Simulation summary

Formula & Space group & System & Method & Density of states within about 0.4 eV of the Fermi level [states/eV per atom] \\
\hline
Y$_3$MgBa$_3$Se$_8$ & R$\bar{3}$m & neutral Mg-on-Se antisite defect (6-fold site), 30-atom simulation cell & HSE12s & 0.296 \\
CuCaO$_2$ & P4/mmm & W replacing Ca, doped with 25% tungsten & r2SCAN+SOC & 0.418 \\
Zn$_2$Hf$_3$Y$_2$ & R3m & Ga replacing Zn (next to 4 Hf, 4 Y and 3 Zn), on 1 of 8 sublattice sites & HSE06 & 0.544 \\
SnGa$_2$Co$_2$ & P$\bar{3}$m1 & Si replacing Ga, doped with 25% silicon & LDA & 0.560 \\
RhRuZr$_4$ & P4/mmm & neutral Zr-on-Rh antisite defect, 24-atom simulation cell & HSE12s & 0.766 \\
Zn$_4$Y$_3$Sr & P4/mmm & - & r2SCAN & 0.702 \\
InSc$_2$Mg & Cmcm & neutral Mg vacancy defect, 32-atom simulation cell & HSE06 & 0.567 \\
YAlSn2 & P4/mmm & neutral Al-on-Sn antisite, 32-atom cell & AM05 & 0.478 \\